Simulation summary

1. amorphous Ga-Zn oxide (Ga:Zn = 1:5), Zn atom (bonded to 5 O; 3.52 Å from the defect) at interstitial H (charge +1; as a hydroxyl; nearest metals Zn at 2.4 Å, Zn at 2.5 Å, Zn at 2.6 Å, Zn at 2.8 Å and Zn at 2.8 Å): r²SCAN (remark: such values missed their lab check; a learned potential made the glass) C_Q(⁶⁷Zn) -11.6 MHz, asymmetry η$_{Q}$ of the quadrupole coupling tensor 0.48
2. amorphous In-Zn mixed oxide with a molar In-to-Zn ratio of 1:5, Zn atom (bonded to 3 O and 1 H; to 5 O without the defect; 1.76 Å from the defect) at an O vacancy holding one H (charge -1; as H on metal; the missing O was bonded to 1 In and 3 Zn; nearest metals Zn at 1.8 Å, Zn at 2.0 Å, Zn at 2.2 Å, In at 2.7 Å and Zn at 3.0 Å): LAK on r2SCAN geometries (remark: such values missed their lab check; a learned potential made the glass; it may ionize in a larger cell; metals trap two of the electrons, and in HSE06 such forms are almost never as stable as charge +1; includes a lasting rearrangement of the glass) C_Q(⁶⁷Zn) -27.7 MHz